{"compound": "AlBS3", "space_group": "Cmc21", "method": "HSE06+D3", "theoretical lowest direct bandgap [eV]": 1.68, "density ρ [g/cm³]": 2.67, "decomposition energy ΔE_d (compound minus competing phases) [meV atom⁻¹]": 71}
{"compound": "Hf4CN3", "space_group": "R-3m", "method": "PBEsol", "cell volume per atom [Å³/atom]": 12}